Computed values

Q: What does HSE06 give for kesterite copper magnesium tin selenide?
A: The HSE06 lattice thermal conductivity in the a direction at 300 K from the phonon BTE is 4.01 W/(m K), the κ$_L$ along b at 300 K (BTE, HSE06) is 4.01 W/(m K), the κ$_L$,c (300 K, BTE, HSE06) is 4.28 W/(m K), the MFP below which phonons contribute 50% of κ$_{lat}$ at 300 K (HSE06, BTE) is 157.3 nm, the isotropic average of κ$_l$ at 300 K in the absence of isotopic disorder (HSE06 Boltzmann transport calculation) is 4.14 W/(m K) and the four-phonon scattering rate normalized to the total rate for heat-carrying phonons at 300 K (BTE at the HSE06 level) is 15.3 %.

Q: What does HSE06 with spin-orbit coupling give for Mg$_2$Ga$_2$Te$_5$ (P$\bar{3}$m1, No. 164)?
A: The difference between the direct and fundamental band gaps (HSE06+SOC) is 0.00 eV and the SOC-induced band gap narrowing (HSE06) is 0.27 eV.

Task: estimate the HSE06 result for ZnSb$_4$O$_9$ (P2/c, No. 13) (temperature: 300).
Answer: HSE06 BTE lattice thermal conductivity κ$_L$ in the best-conducting direction at 300 K 4.44 W/(m K), isotropic average of κ$_l$ at 300 K in the absence of isotopic disorder (HSE06 Boltzmann transport calculation) 3.46 W/(m K), four-phonon scattering rate normalized to the total rate for heat-carrying phonons at 300 K (BTE at the HSE06 level) 8.2 %, MFP below which phonons contribute 50% of κ$_{lat}$ at 300 K (HSE06, BTE) 47.9 nm, HSE06 lattice thermal conductivity in the a direction at 300 K from the phonon BTE 2.97 W/(m K) and κ$_L$ along b at 300 K (BTE, HSE06) 3.24 W/(m K)

Q: What does HSE06 give for TlBa$_2$FeO$_5$ (Cmc2$_1$, No. 36) (remark: without scattering by spins)?
A: The HSE06 lattice thermal conductivity in the a direction at 300 K from the phonon BTE is 2.83 W/(m K), the κ$_L$ along b at 300 K (BTE, HSE06) is 0.99 W/(m K), the κ$_L$,c (300 K, BTE, HSE06) is 1.14 W/(m K), the isotropic average of κ$_l$ at 300 K in the absence of isotopic disorder (HSE06 Boltzmann transport calculation) is 1.65 W/(m K) and the HSE06 BTE lattice thermal conductivity κ$_L$ in the best-conducting direction at 300 K is 2.83 W/(m K).